First-principles data

1. Zr at the Σ5 (001) twist grain boundary in bcc Mo, substituting on the most open Mo site, one solute atom per 0.99 nm²: DFT-r2SCAN (remark: this method missed its lab check) segregation energy from a substitutional site in bulk Mo (negative if bound) -0.63 eV